First-principles data

With PBEsol, we obtain for sellaite (magnesium fluoride) ((001) plane strained biaxially by +0.5%) a lowest ω_opt(Γ) (< 0 if imaginary) of 86.77 cm^-1, an average high-frequency dielectric constant of 1.997, a directionally averaged long-wavelength refractive index of 1.413 and an extraordinary minus ordinary refractive index of 0.011. In experiments on unstrained MgF2 (P42/mnm), the refractive index is 1.378 (at 1000 nm, Kodak Irtran 1) and the size of the birefringence is 0.012 (single crystal, at 589.3 nm). In experiments on unstrained MgF2 (rutile, P42/mnm), the electronic permittivity is 1.9.
Calculations on ordered Ge₀.₈₇₅Si₀.₁₂₅ (P3m1, trigonal) ((0001) plane strained biaxially by +2%) with Tersoff (force field) yield a lowest ω_opt(Γ) (< 0 if imaginary) of 71.80 cm^-1.
Calculations on heazlewoodite (nickel subsulfide) ((0001) plane strained biaxially by +1.5%) with PBE yield a lowest ω_opt(Γ) (< 0 if imaginary) of 170.0 cm^-1.
Calculations on ordered W₀.₅Mo₂.₅CrN₄ (Cm, monoclinic) with MACE-MPA-0 (machine-learned potential) (remark: doubtful) yield a lowest ω_opt(Γ) (< 0 if imaginary) of 20.82 cm^-1.
With PBEsol, we obtain for ordered CdSe₀.₅Te₀.₅ (P3m1, trigonal) ((0001) plane strained biaxially by -1.6%) a lowest ω_opt(Γ) (< 0 if imaginary) of 27.81 cm^-1.
Calculations on Cs₂PdI₆ (Fm3̄m, cubic) with r²SCAN+D3(BJ) yield a lowest ω_opt(Γ) (< 0 if imaginary) of 24.82 cm^-1.
With MACE-MPA-0 (machine-learned potential), we obtain for BaHfAl₄ (F4̄3m, cubic) a lowest ω_opt(Γ) (< 0 if imaginary) of 81.24 cm^-1.
With PBEsol, we obtain for PtMg2 (Fm-3m) a lowest ω_opt(Γ) (< 0 if imaginary) of 201.8 cm^-1.
Calculations on Al₂NP (P3m1, trigonal) ((0001) plane strained biaxially by +2%) with PBEsol+D3(BJ) yield a lowest ω_opt(Γ) (< 0 if imaginary) of 140.9 cm^-1.
With SevenNet-l3i5 (machine-learned potential), we obtain for SrAl₂PbO₆ (P4/mmm, tetragonal) a lowest ω_opt(Γ) (< 0 if imaginary) of -87.38 cm^-1.
With PBE+D3(BJ), we obtain for Mo2SSe2Te (P3m1) a lowest ω_opt(Γ) (< 0 if imaginary) of 31.50 cm^-1.
With rigid-ion Morse (force field), we obtain for MgZnSiO₄ (Imma, orthorhombic) a lowest ω_opt(Γ) (< 0 if imaginary) of 154.3 cm^-1.